S₃SeZn₄ [P4̄3m], La_Zn, ordered alloy; DD-RSH-CAM; closest lanthanum–sulfur distance, charge state +1 2.69 Å; magnitude of the La displacement from its lattice site for defect charge +1 0.40 Å; closest lanthanum–sulfur distance, charge state -1 2.67 Å; magnitude of the La displacement from its lattice site for defect charge -1 0.26 Å